Calculated properties

Formula & Space group & Method & Result \\
\hline
TiO$_{2}$ (titanium dioxide) & I4/mmm & r²SCANh & net spin moment 0.0 Bohr magnetons per atom \\
calcium iron oxide (CaFe$_{3}$O$_{5}$) & C2/m & r²SCAN & formation energy from the elements -1.9 eV/atom \\
ordered Ba$_{0.5}$Ca$_{0.5}$SiN$_{2}$ & P2$_{1}$ & r²SCAN & net spin moment 0.0 Bohr magnetons per atom \\
RaCl2 & P4/nmm & HSE & calculated VBM–CBM gap 5.6 eV \\